crystal  symmetry  case  theory  remark  result
reaction Ir(acac)* → Ir* + acac* on Si-terminated IrSi(011) (axes b < a < c)  -  acac: acetylacetonate  r2SCAN+rVV10//rev-vdW-DF2  the same calculation in rev-vdW-DF2 missed its lab check; the barrier may be too low, as DFT didn't follow the whole path  activation barrier from the adsorbed reactant 0.97 eV
boron nitride  F$\bar{4}$3m, no. 216  (111) intrinsic stacking fault, under 3% compressive strain along the plane's normal, counting the work against that constant stress, repeated every 47 Å  r2SCAN  not checked against measurements  theoretical band gap without the fault 4.887 eV
hydroxylated monoclinic HfO$_2$($\bar{1}$11) slab carrying 2.3 bridging and 2.3 terminal OH groups per square nanometer  -  band of the O-H stretch of hydrogen-bonded OH bonded to two Hf (the highest in wavenumber of 3 such; one mode per cell) at the reacting site after the step (O)2HfCl2* + H2O → (O)2HfCl(OH)* + HCl (earlier: HfCl4 binds at O-H and loses Cl as HCl, then the grafted group loses Cl as HCl to another O-H), 1.3 nm² cell  r2SCAN+rVV10  not checked against measurements; the product may have lower forms  infrared intensity (per cell, field normal to the surface) 14 km/mol
gaseous AlH2(OEt)  -  name: ethoxodihydridoaluminium  ωB97M-V//ωB97X-D3(BJ)  not checked against measurements  vertical ionization energy 10.42 eV; adiabatic ionization energy 9.57 eV; adiabatic electron affinity 0.02 eV; anion vertical detachment energy 0.79 eV
reaction MoOCl$_4$* + H* → MoOCl$_3$* + HCl* on Si-terminated Mo$_3$Si(110)  -  -  harmonic transition-state theory on optB88-vdW//rev-vdW-DF2  the same calculation in rev-vdW-DF2 missed its lab check on barriers; the saddle is only one stage's, and another may be higher; DFT didn't follow the whole path  log10 of the forward rate constant in s⁻¹ (200 °C, per site at unit coverages) 4.9; log10 of the forward rate constant in s⁻¹ (300 °C, per site at unit coverages) 6.5; log10 of the forward rate constant in s⁻¹ (400 °C, per site at unit coverages) 7.7; log10 of the backward rate constant in s⁻¹ (300 °C, per site at unit coverages) 9.0
clean (111) facet of Pt  -  reaction Ru(dmbd)(CO)3 → Ru(dmbd)(CO)2* + CO* (Ru(dmbd)(CO)3 = tricarbonyl(2,3-dimethylbutadiene)ruthenium), 1.07 nm² cell, gas at 10 Pa  transition-state theory on optB88-vdW//r2SCAN+rVV10  r2SCAN+rVV10 missed its lab check on sticking probabilities; its electronic state is in doubt  log10 of the reverse rate constant in s⁻¹ (250 °C) 0.7; log10 of the reaction probability per collision (250 °C) 0.0
gaseous GaHI2⁻  -  doublet, anion of: hydridodiiodogallium  ωB97X-D3(BJ)  -  harmonic wavenumber (mode 1 of 6 in ascending order) 54 cm-1; harmonic wavenumber (mode 2 of 6 in ascending order) 190 cm-1; harmonic wavenumber (mode 3 of 6 in ascending order) 206 cm-1; harmonic wavenumber (mode 4 of 6 in ascending order) 487 cm-1; harmonic wavenumber (mode 5 of 6 in ascending order) 540 cm-1; harmonic wavenumber (mode 6 of 6 in ascending order) 1764 cm-1
tricarbonyl(1,3-cyclohexadiene)ruthenium adsorbed on bare TiN(100)  -  coverage 0.86 per nm², intact  r2SCAN+rVV10  -  shortest bond from adsorbate O to surface Ti 2.13 Å; shortest bond from adsorbate C to surface Ti 2.15 Å; largest change in Ru-C bond length on adsorption 0.127 Å; largest change in C-O bond length on adsorption 0.085 Å
bare Rh(111)  -  C atom (bonded to H, N and C, and to Rh of the surface; one of 2 alike) of intact adsorbed pyridine, coverage 1.01 per nm²  r2SCAN+rVV10  -  bond length C-H 1.09 Å; bond length C-N 1.39 Å; bond length C-C 1.43 Å; bond length C-Rh (to the surface) 2.18 Å; height above the adsorbate-free surface's top heavy atom 2.1 Å
hydroxylated α-Al$_2$O$_3$ (0001) facet with bridge-bonded OH at a surface concentration of 15.3/nm²  -  C atom (in C2H6AlO3; bonded to 3 H and Al) of the adsorbed product of the step O-AlMe2* + O3 → O-AlMe(OOOMe)* (earlier: AlMe3 monomer binds at O-H and loses Me as CH4), coverage 0.73 per nm²  HSE06 ΔSCF on r2SCAN+rVV10 geometries  not checked against measurements; the product may have lower forms  core-level C 1s binding-energy shift (relative to C bonded to 3 H and Al in gaseous AlMe3) -2.28 eV
NbBe$_3$  R$\bar{3}$m, no. 166  r2SCAN structure  PBEsol  -  ballistic conductance per area (across the (0001) plane) 0.327 ×10¹⁵ S/m²; ballistic conductance per area (across the (10-10) plane) 0.418 ×10¹⁵ S/m²; ballistic conductance per area (across the (11-20) plane) 0.414 ×10¹⁵ S/m²; ballistic conductance per area (across the (10-11) plane) 0.415 ×10¹⁵ S/m²
bulk solid phase of LaF$_3$  P-3c1  etch reaction LaF3(s) + TMEDA(g) → LaF3(TMEDA)(g) (TMEDA = tetramethylethylenediamine)  r2SCAN+rVV10  -  overall reaction energy per atom removed 2.75 eV
N on O's site in amorphous In-Ga-Zn oxide (In:Ga:Zn = 5:1:6)  -  at an O site originally bonded to Ga at 1.84 Å, In at 2.06 Å, In at 2.16 Å, Fermi level at the conduction band minimum, against ½N2 and ½O2  HSE06  a learned potential made the glass; not checked against measurements, and a related check on crystals missed; a single hole may be bound too weakly; one site in one model  formation energy (charge 0) 4.64 eV
reduced-density amorphous InGaZnO$_4$ (ρ = 5.53 g cm⁻³)  -  Zn atom (neighbours O at 1.97, 2.00, 2.02, 2.08 and 2.27 Å; nearest metal Ga at 2.77 Å; 2.77 Å from the defect) at interstitial H (charge 0; as H on metal; nearest metals Zn at 1.8 Å, Zn at 1.8 Å, Zn at 2.8 Å, Ga at 3.1 Å and Ga at 3.1 Å)  LAK on r2SCAN geometries  a learned potential made the glass; the structure isn't a minimum in HSE06; the isotropic part lacks core polarization; this form is never the stable one in HSE06  isotropic ⁶⁷Zn hyperfine coupling -9.6 MHz; principal ⁶⁷Zn hyperfine value (smallest in size) -8.6 MHz; principal ⁶⁷Zn hyperfine value (middle in size) -9.6 MHz; principal ⁶⁷Zn hyperfine value (largest in size) -10.4 MHz
tantalum  Im$\bar{3}$m, no. 229  under a constant hydrostatic pressure of 4 GPa, in tension along [111], other stresses relaxed, stress and strain counted from the hydrostatic state  r2SCAN  the structure may change to another form before the highest stress; past the first instability in r2SCAN  volume change (at 22.5% tensile strain) 7.7 %; volume change (at 25% tensile strain) 8.8 %; volume change (at 27.5% tensile strain) 10.0 %; volume change (at 30% tensile strain) 11.2 %; volume change (at 32.5% tensile strain) 12.2 %; volume change (at 35% tensile strain) 13.2 %
gaseous TaF3Cl2⁻  -  doublet, anion of: dichlorotrifluorotantalum  ωB97X-D3(BJ)  -  shortest Ta-F distance (center to ligand) 1.892 Å; longest Ta-F distance (center to ligand) 1.912 Å; Ta-Cl distance (center to ligand) 2.432 Å; Cl-Ta-Cl angle 177 degrees; smallest Cl-Ta-F angle 88 degrees; largest Cl-Ta-F angle 91 degrees
P–O bond cleavage in PO(OH)$_2$-OPO(OH)$_2$ (a cluster model of phosphosilicate glass) by OH⁻ in aqueous solution  -  3 further explicit waters, etchant at 1 mol/L, dissociative path  r2SCAN-D4/SMD//B3LYP-D4  this method missed its lab check; the change with temperature is unreliable  log10 of the Eyring rate per bond in s⁻¹ (80 °C, 1 mol/L of etchant) -3.1
reactant complex of the gas-phase protolysis Pt(CH3)2(cod) + HCl → Pt(CH3)(cod)Cl + CH4  -  singlet; cod: 1,5-cyclooctadiene  ωB97X-D3(BJ)  -  Pt-C distance (bond that the reaction breaks) 2.06 Å; Pt-C Mayer bond order (bond that the reaction breaks) 0.97; H-Cl distance (bond that the reaction breaks) 1.31 Å; H-Cl Mayer bond order (bond that the reaction breaks) 0.82; Pt-Cl distance (bond that the reaction forms) 3.55 Å; Pt-Cl Mayer bond order (bond that the reaction forms) 0.11
Ruddlesden-Popper-type Sr$_2$ZrO$_4$  -  (001) film at -2% biaxial strain, space group Pbca  LDA  not checked against measurements  strain energy relative to the stress-free cell 16.4 meV per formula unit; mean in-plane stress (positive if tensile) -1.3 GPa
antipolar orthorhombic (Pbca) Hf0.5Zr0.5O2 with Mg on 3.12% of the cation sites and compensating vacancies on 1.56% of the O sites  -  clamped to the polar phase's (111) plane at +3% biaxial strain, in its own lowest orientation, one quasi-random Zr16Hf15MgO63 cell  r2SCAN+rVV10  not checked against measurements  shortest edge of the pseudocubic cell 5.093 Å; middle edge of the pseudocubic cell 5.129 Å; longest edge of the pseudocubic cell 5.310 Å
Si(111), with one H on each top Si atom  -  reaction Si-H* + MoO2Cl2 → Si-MoO2Cl* + HCl (ligand exchange on a hydrogen-ended surface), 1.15 nm² cell  transition-state theory on r2SCAN+rVV10  not checked against measurements  log10 of the rate constant of crossing the barrier in s⁻¹ (from the adsorbed state, 300 °C) 0.3; log10 of the rate constant of crossing the barrier in s⁻¹ (from the adsorbed state, 400 °C) 2.2
CsCl-type RuAl Σ9 (221)[1$\bar{1}$0] symmetric tilt grain boundary with interstitial F  -  1.25 solute atoms per nm²  r2SCAN  -  shortest F-Al distance 1.86 Å; shortest F-Ru distance 2.38 Å; Bader charge of the F solute -0.96 e; expansion normal to the boundary, relative to the clean one 0.09 Å
the reaction tmm* → CH2C(CH)CH2* + H* on Ru(10-15)  -  tmm: trimethylenemethane  harmonic transition-state theory on rev-vdW-DF2  this method missed its lab check on barriers  log10 of the forward rate constant in s⁻¹ (200 °C) 8.3; log10 of the forward rate constant in s⁻¹ (300 °C) 9.2; log10 of the forward rate constant in s⁻¹ (400 °C) 9.8; log10 of the backward rate constant in s⁻¹ (300 °C, per site at unit coverages) 4.6
AlN(10-10), with one NH2 on each top Al and one H on each top N  -  band of the bend of NH bonded to Al and Hf (the higher in wavenumber of 2 such; one mode per cell) at the reacting site after the step N-H* + HfCl4 → N-HfCl3* + HCl, 0.9 nm² cell  r2SCAN+rVV10  not checked against measurements; noisy force constants; the product may have lower forms  infrared intensity (per cell, field normal to the surface) 86 km/mol